{"formula": "monoclinic hafnium oxide", "case": "Ti_Hf-Y_Hf complex", "xc": "DFT-HSE06", "spin magnetic moment in the 0 charge state [μB]": 1, "spin magnetic moment in the -1 charge state [μB]": 0, "spin magnetic moment in the -2 charge state [μB]": 1, "spin magnetic moment in the -3 charge state [μB]": 2}